Computed values

- Ta(NMe2)5 adsorbed on Si(100)-(2×1), with one F on each dimer atom, non-dissociative adsorption, θ = 0.85 nm⁻²: HSE06-D3//r2SCAN+rVV10 (remark: not checked against measurements; at best metastable, as a reacted form is lower in r2SCAN+rVV10) adsorbate binding energy Eb (more negative = stronger binding) -0.90 eV
- the gas-phase reaction Ge(NMe2)(OH)3 → Ge(NMe2)(OH)2 + OH: PBE0-D3(BJ) (remark: not checked against measurements) ΔH_diss(298 K) of the bond 411.3 kJ/mol, reaction entropy at 298 K and 1 bar 158 J/(mol K)
- Mo in place of one Ir atom 4.6 Å below the stepped Ir(211) surface: rev-vdW-DF2 (remark: this method missed its lab check on pure metals) energy to replace one iridium atom with molybdenum using the elemental solids as reservoirs -1.12 eV
- amorphous In-Ga-Zn-O (In:Ga:Zn = 1:1:2), O atom (of a hydroxyl; neighbours Zn at 1.96 Å (which has 3 O), Zn at 1.96 Å (4 O), In at 2.44 Å (6 O); H at 0.997 Å; 1.0 Å from the defect) at an O vacancy holding two H (charge +2; as one H on metal and a hydroxyl; the missing O was bonded to 1 In and 3 Zn; nearest metals Zn at 2.0 Å, Zn at 2.0 Å, In at 2.1 Å, Zn at 2.4 Å and Zn at 3.6 Å): r²SCAN (remark: not checked against measurements; a learned potential made the glass; without the cell's charged background, about 0.2 eV higher per unit of positive charge; with the core hole its sign may differ) initial-state chemical shift of the O 1s binding energy from its mean in the defect-free film 1.33 eV, ΔEB(O 1s, initial state) with respect to the same site in the defect-free cell 1.31 eV
- hydroxylated alpha-phase Al2O3 (0001) with 15.3 × 10¹⁴ bridging OH groups per cm², surface Al atom (bonded to 6 O; 0.9 Å below the surface's top heavy atom; one of 7 alike): r2SCAN on r2SCAN+rVV10 geometries ground-state QTAIM charge of Al 2.51 e, QTAIM charge of Al in the presence of the core hole, including the hole's charge 3.00 e
- (2×1) phase of H-covered Si(001), reaction Si3H8(g) + H* → Si2H5* + SiH4(g) (exchange with a surface group; the molecule's Si atom gives one of its own H atoms to the leaving group, and takes the surface's) at a surface Ge atom next to Si, in-plane supercell area 2.36 nm²: ωB97M-V//r2SCAN+rVV10 with a CCSD(T) cluster correction (remark: not checked against measurements) activation barrier from the adsorbed state 1.95 eV, relative energy of the transition state (zero = separated reactants) 1.35 eV, reverse reaction barrier relative to the adsorbed product state 2.25 eV, overall barrier height, largest energy difference between any state and a later, higher one, counting desorption 1.95 eV
- Al3Sc in Pm-3m, H trapped at a vacancy of Al, H next to 1 Al and 2 Sc: PBEsol on rescaled r2SCAN geometries (remark: not checked against measurements) binding energy of interstitial hydrogen to the vacancy excluding ZPE (positive for attraction) 0.60 eV, H–vacancy binding energy (relative to interstitial H, positive for attraction, with r2SCAN ZPE correction) 0.62 eV
- Si2H6/Ge(100)-p(2×2), clean surface with buckled dimers, non-dissociative adsorption, θ = 0.78 nm⁻²: r2SCAN+rVV10 (remark: at best metastable, as a reacted form is lower in r2SCAN+rVV10) adsorption-induced deformation energy of the surface 0.03 eV, molecular deformation energy on adsorption 0.05 eV, interaction term of the adsorption energy, with adsorbate and surface in their deformed geometries -0.63 eV, nonlocal vdW term of the adsorption energy -0.28 eV
- decomposition of chemisorbed SiBr into bromine and silicon adatoms on Mo(110) pre-covered with 14.3 silicon atoms per nm², slab cell with a surface area of 1.12 nm²: harmonic transition-state theory on r2SCAN+rVV10//rev-vdW-DF2 (remark: the same calculation in rev-vdW-DF2 missed its lab check on clean surfaces' barriers; the surface itself rearranges; a lower path, on which other bonds change too, may exist) log10 of the forward rate constant in s⁻¹ at 200 °C 3.1, log10 of the forward rate constant in s⁻¹ at 300 °C 4.8, log10 of the forward rate constant in s⁻¹ at 400 °C 6.0
- Mo/N-terminated β-Mo2N(001) with adsorbed CH3CH2CH: optB88-vdW//rev-vdW-DF2 (remark: the same calculation in rev-vdW-DF2 missed its lab check) formation energy (reference species: CH4(g), H2(g)) 1.63 eV
- the gas-phase dissociation RuO2I → RuO2 + I: ωB97M-V//ωB97X-D3(BJ) (remark: not checked against measurements; unsure, as CCSD(T) disagrees) D_0 1.88 eV
- bixbyite indium(III) oxide in Ia-3, #206, O-O pair (O(i)–O(i)), charge +1, spin 1/2, about C1 symmetry, nucleus: O with 1 O at 1.46 Å and 2 In at 2.08 to 2.24 Å, part of the defect, 2.64 Å from the atom with the most spin: HSE06 ¹⁷O Fermi contact term -0.16 MHz, uniaxial hyperfine constant b of the oxygen-17 nucleus (A∥ = a + 2b) -4.85 MHz, ¹⁷O quadrupole coupling constant -19.9 MHz, asymmetry parameter of the electric-field-gradient (EFG) tensor 0.36, site spin magnetisation (Voronoi-cell integration) 0.022 electrons, site-projected net spin of p character (PAW sphere) 0.021 electrons